{"formula": "interstitial hydrogen in amorphous indium gallium zinc oxide (In:Ga:Zn = 4:1:1)", "case": "total charge -1, hydroxyl with metal–O distances 2.12 Å (In), 2.13 Å (Zn), 2.31 Å (In), H lying 2.5 Å from the nearest other O", "xc": "r2SCAN", "remark": "a learned potential made the glass; this method's wavenumbers just missed their lab check", "harmonic O-H stretching frequency [cm-1]": 3529, "bond length d(O-H) [angstrom]": 0.973, "net Bader charge of H [e]": 0.54}
{"formula": "homolytic cleavage of the Ge–F bond in gaseous GeF", "xc": "ωB97M-V//ωB97X-D3(BJ)", "remark": "not checked against measurements; an atom's spin-orbit lowering may be too small", "ΔE_diss(0 K) [eV]": 5.28}